Calculated properties

At the DFT (LDA) level, CoRhAs (P-62m, #189) shows a density of states within about 0.2 eV of the Fermi level of 1.258 states/eV per atom, a spin polarisation near the Fermi level of -83.48 % and a largest spin moment on one atom of 0.995 μB. According to LDA (VWN), CeBiSe2Cl2 (P4mm, #99) has a density of states within about 0.2 eV of the Fermi level of 1.566 states/eV per atom, a spin polarisation near the Fermi level of 89.18 % and a largest spin moment on one atom of 0.820 μB.